Simulation summary

Calculations on InGa3TeSe3 (space group P3m1) (+2% biaxial strain in the (0001) plane) with MACE-MPA-0+D3(BJ) (machine-learned potential) yield an elastic strain energy of 5.399 meV/atom and a mean biaxial stress (tension positive) of 1.545 GPa.
Calculations on TaNbO4 (space group Pmmm) (+1.2% uniaxial strain along [010]) with r²SCAN (remark: doubtful) yield an elastic strain energy of 2.269 meV/atom.
Calculations on tetragonal Sr2TiNbO6 (strontium titanium niobium oxide) (space group P4/mmm) (+2.4% uniaxial strain along [001], other dimensions held) with PET-MAD-S 1.6 (machine-learned potential) yield an elastic strain energy of 6.793 meV/atom and a uniaxial stress (tension positive) of 6.991 GPa.
With PET-MAD-S 1.6 (machine-learned potential), we obtain for rhombohedral LuYAl2O6 (lutetium yttrium aluminum oxide) (space group R32) (+0.5% biaxial strain in the (10-10) plane) (remark: doubtful: the cells may differ in a second way, such as a distortion that only some of them made, so their differences needn't come from the stated change) an elastic strain energy of -1.093 meV/atom and a mean biaxial stress (tension positive) of 0.631 GPa.
With PET-OMat-S (machine-learned potential), we obtain for orthorhombic Fe5CoB6 (iron cobalt boride) (space group Amm2) (+1.2% biaxial strain in the (100) plane) an elastic strain energy of 2.624 meV/atom and a mean biaxial stress (tension positive) of 4.429 GPa.
With SevenNet-0 (machine-learned potential), we obtain for Ba3HfZr2O9 (space group Cmmm) (+3.6% shear strain between [100] and [001]) an elastic strain energy of 5.160 meV/atom and a shearing stress (τ) of 3.022 GPa.
Calculations on monoclinic Ti3ZrSi3Ge (space group Pm) (+0.75% biaxial strain in the (010) plane) with PET-OMAD-S (machine-learned potential) yield an elastic strain energy of 1.361 meV/atom and a mean biaxial stress (tension positive) of 1.854 GPa.
Calculations on rhombohedral In4NP3 (space group R3m) (-2% uniaxial strain along [1-100]) with GFN1-xTB (tight binding) yield an elastic strain energy of 2.225 meV/atom and a uniaxial stress (tension positive) of -1.376 GPa.
With GGA-PBE, we obtain for an atomically thin sheet of GeBi2S2Te2 (+3.2% uniaxial strain in its plane, at right angles to a shortest lattice vector, other dimensions held) an elastic strain energy of 4.658 meV/atom and a uniaxial stress (tension positive) of 2.176 N/m.
With GGA-PBEsol, we obtain for trigonal ScLuO3 (scandium lutetium oxide) (space group P3m1) (-1% uniaxial strain along [1-100]) an elastic strain energy of 0.063 meV/atom and a uniaxial stress (tension positive) of -0.252 GPa.
Calculations on orthorhombic intermetallic PtCu5 (space group Cmmm) (+1% uniaxial strain along [001]) with PET-OMAD-S (machine-learned potential) yield an elastic strain energy of 0.349 meV/atom and a uniaxial stress (tension positive) of 0.925 GPa.
Calculations on trigonal Ga3AlAs4 (gallium aluminum arsenide) (space group P3m1) (+1.5% uniaxial strain along [0001], other dimensions held) with MACE-MPA-0+D3(BJ) (machine-learned potential) yield an elastic strain energy of 2.536 meV/atom and a uniaxial stress (tension positive) of 2.313 GPa.
Calculations on monoclinic Ti3VO8 (titanium vanadium oxide) (space group Cm) (-3% biaxial strain in the (001) plane) with MACE-MPA-0+D3(BJ) (machine-learned potential) yield an elastic strain energy of 18.92 meV/atom and a mean biaxial stress (tension positive) of -8.481 GPa.
Calculations on orthorhombic intermetallic Fe2PtNi5 (space group Pmm2) (+3% uniaxial strain along [001]) with EAM (force field) yield an elastic strain energy of 2.781 meV/atom and a uniaxial stress (tension positive) of 2.808 GPa.
With PET-OMat-S (machine-learned potential), we obtain for AgHgAsS3 (space group Cc) (+0.5% biaxial strain in the (001) plane) an elastic strain energy of 0.237 meV/atom and a mean biaxial stress (tension positive) of 0.315 GPa.
Calculations on La2WO6 (space group P212121) (+1% uniaxial strain along [010]) with r²SCAN yield an elastic strain energy of 0.448 meV/atom and a uniaxial stress (tension positive) of 1.289 GPa.